## C₃H₉In [P4₂/n], at 4.5 gigapascals
mTASK results
electron effective mass m*: 1.44 m_0

## C₃H₃IN₂O₃ [P2₁/m], at 4.5 gigapascals
rVV10 results
computed lowest direct band-gap energy E_dir: 2.087 eV

## Ba5As2OTe [P4/mmm], on the lattice of Ba5Sb2OTe
HSE06 hybrid DFT results
bulk modulus: 27 GPa

## Pt2Pd3Cu [P4/mmm]
PET-OMat-S (machine-learned potential) results
single-crystal elastic constant C44: 75.56 GPa
Poisson's ratio (Voigt–Reuss–Hill average): 0.372
longitudinal wave velocity of the polycrystalline aggregate: 4.238 km s⁻¹
vt (polycrystal): 1.914 km s⁻¹
elastic Debye temperature θD: 261.8 K